| crystal | system | functional | remark | result |
|---|---|---|---|---|
| amorphous Si<sub>2</sub>N<sub>2</sub>O surface model with NH<sub>2</sub>, OH and NH groups at respective areal densities of 1.7, 3.4 and 3.4 nm⁻² | reaction O-H* + Si2H6 → O-SiH2(SiH3)* + H2, 1.18 nm² supercell | ωB97M-V//r2SCAN+rVV10 | not checked against measurements; its edge-sharing tetrahedra may be unusually reactive; one patch of a glass that a learned potential made; the slab has a lower form | ΔE<sub>r</sub> for forming the adsorbed products from the non-interacting reactants -0.99 eV; reaction energy between isolated reactants and isolated products -1.01 eV |
| appearance of Br⁺ from gaseous CoClBr<sub>2</sub> under electron impact (co-products: CoClBr + 2 e⁻) | - | r2SCAN-D4//ωB97X-D3(BJ) | not checked against measurements | 0 K thermochemical limit for the reaction 13.88 eV |
| gaseous Ru(C2H4) | name: (ethylene)ruthenium | ωB97X-D3(BJ) | - | Ru Hirshfeld charge 0.25 e; sum of Hirshfeld atomic charges over the ethylene ligand -0.25 e; unpaired spin population on ruthenium from Hirshfeld analysis 1.97; Hirshfeld spin population on the ethylene ligand 0.03 |
| dissociation of adsorbed RuH(PF<sub>2</sub>) into adsorbed Ru(PF<sub>2</sub>) and H on Ru(0001) | - | rev-vdW-DF2 | - | Ru-H separation at the saddle point for the dissociating bond 2.34 Å; magnitude of the imaginary frequency at the transition state in the rigid-slab approximation 206 cm-1; Bader charge on the adsorbate in the transition state (net) -0.39 e; ZPE(TS) − ZPE(reactant state) -0.06 eV |